| Crystal | Space group | Theory | Result |
|---|---|---|---|
| NaLiB2N2H10 | P-1 | r²SCAN | average phonon frequency of the Na atoms 146 1/cm; average phonon frequency of the Li atoms 348 1/cm; average phonon frequency of the B atoms 642 1/cm; average phonon frequency of the N atoms 543 1/cm; average phonon frequency of the H atoms 1491 1/cm |
| MnSnSb₂O₈ | Cmmm | r2SCAN+U | average phonon frequency of the Mn atoms 213 1/cm; average phonon frequency of the Sn atoms 209 1/cm; average phonon frequency of the Sb atoms 232 1/cm; average phonon frequency of the O atoms 455 1/cm |
| C15 YFe2 | Fd-3m | r²SCAN | average phonon frequency of the Y atoms 143 1/cm; average phonon frequency of the Fe atoms 164 1/cm |
| AgZnAlF₆ | P3̄1c | r²SCAN | average phonon frequency of the Ag atoms 82 1/cm; average phonon frequency of the Zn atoms 188 1/cm; average phonon frequency of the Al atoms 452 1/cm; average phonon frequency of the F atoms 315 1/cm |
| SrW2O6 | C2/m | r2SCAN+U | average phonon frequency of the Sr atoms 122 1/cm; average phonon frequency of the W atoms 176 1/cm; average phonon frequency of the O atoms 456 1/cm |
| Sr₂AlRuO₆ | Fm3̄m | r²SCAN | average phonon frequency of the Sr atoms 138 1/cm; average phonon frequency of the Al atoms 382 1/cm; average phonon frequency of the Ru atoms 282 1/cm; average phonon frequency of the O atoms 419 1/cm |
| B19 VPt | Pmma | r²SCAN | average phonon frequency of the V atoms 222 1/cm; average phonon frequency of the Pt atoms 130 1/cm |
| Ba4LaMn3O12 | R-3m | r2SCAN+U | average phonon frequency of the Ba atoms 87 1/cm; average phonon frequency of the La atoms 136 1/cm; average phonon frequency of the Mn atoms 315 1/cm; average phonon frequency of the O atoms 359 1/cm |
| Cu₃MgFe₂O₈ | R3̄m | r2SCAN+U | ⟨ωph⟩ 349 1/cm; Debye temperature ΘD based on the mean phonon frequency ⟨ω⟩ 670 K; widest gap in the phonon density of states 10 1/cm; E_ZPE 65.0 meV/atom; constant-volume specific heat capacity at 298 K 0.598 J/g·K |
| K₃I₂Br | P3̄m1 | r2SCAN+rVV10 | average phonon frequency of the K atoms 108 1/cm; average phonon frequency of the I atoms 58 1/cm; average phonon frequency of the Br atoms 72 1/cm |
| BaCu₄TiO(PO₄)₄ | P42₁2 | r²SCAN | average phonon frequency of the Ba atoms 89 1/cm; average phonon frequency of the Cu atoms 210 1/cm; average phonon frequency of the Ti atoms 354 1/cm; average phonon frequency of the P atoms 634 1/cm; average phonon frequency of the O atoms 512 1/cm |
| BaSi(BO₃)₂ | R3̄ | r²SCAN | average phonon frequency of the Ba atoms 100 1/cm; average phonon frequency of the Si atoms 487 1/cm; average phonon frequency of the B atoms 916 1/cm; average phonon frequency of the O atoms 540 1/cm |
| NbCoGe | Pnma | r²SCAN | average phonon frequency of the Nb atoms 179 1/cm; average phonon frequency of the Co atoms 217 1/cm; average phonon frequency of the Ge atoms 225 1/cm |
| Nb2FePtSn2 | I-42d | r²SCAN | average phonon frequency of the Nb atoms 187 1/cm; average phonon frequency of the Fe atoms 241 1/cm; average phonon frequency of the Pt atoms 134 1/cm; average phonon frequency of the Sn atoms 158 1/cm |
| tychite (Na₆Mg₂(CO₃)₄(SO₄)) | - | r²SCAN | average phonon frequency of the Na atoms 186 1/cm; average phonon frequency of the Mg atoms 321 1/cm; average phonon frequency of the C atoms 1024 1/cm; average phonon frequency of the S atoms 675 1/cm; average phonon frequency of the O atoms 508 1/cm |
| Ag4GeP10 | R3m | r²SCAN | average phonon frequency of the Ag atoms 96 1/cm; average phonon frequency of the Ge atoms 123 1/cm; average phonon frequency of the P atoms 309 1/cm |
| C₅H₈F₄N₂O | C2/c | r2SCAN+rVV10 | average phonon frequency of the C atoms 855 1/cm; average phonon frequency of the H atoms 1706 1/cm; average phonon frequency of the O atoms 486 1/cm; average phonon frequency of the N atoms 684 1/cm; average phonon frequency of the F atoms 304 1/cm |
| vanadium monoxide (VO) | Pmmn | r2SCAN+U | average phonon frequency of the V atoms 260 1/cm; average phonon frequency of the O atoms 435 1/cm |
| Ag₂PdRuF₈ | P1̄ | r²SCAN | average phonon frequency of the Ag atoms 83 1/cm; average phonon frequency of the Pd atoms 175 1/cm; average phonon frequency of the Ru atoms 264 1/cm; average phonon frequency of the F atoms 291 1/cm |
| CuCr₃(PO₄)₄ | Pm | r2SCAN+U | average phonon frequency of the Cu atoms 217 1/cm; average phonon frequency of the Cr atoms 306 1/cm; average phonon frequency of the P atoms 619 1/cm; average phonon frequency of the O atoms 528 1/cm |
| YNiSb | F4̄3m | r²SCAN | average phonon frequency of the Y atoms 162 1/cm; average phonon frequency of the Ni atoms 155 1/cm; average phonon frequency of the Sb atoms 135 1/cm |
| Sm2Ta2O7Cl2 | C2/m | r²SCAN | average phonon frequency of the Sm atoms 134 1/cm; average phonon frequency of the Ta atoms 188 1/cm; average phonon frequency of the O atoms 440 1/cm; average phonon frequency of the Cl atoms 195 1/cm |
| Li4Al3Si3O12Cl | P-43n | r²SCAN | average phonon frequency of the Li atoms 338 1/cm; average phonon frequency of the Al atoms 492 1/cm; average phonon frequency of the Si atoms 600 1/cm; average phonon frequency of the O atoms 527 1/cm; average phonon frequency of the Cl atoms 112 1/cm |
| lutetium stannate (Lu₂Sn₂O₇) | Fd3̄m | r²SCAN | average phonon frequency of the Lu atoms 110 1/cm; average phonon frequency of the Sn atoms 226 1/cm; average phonon frequency of the O atoms 443 1/cm |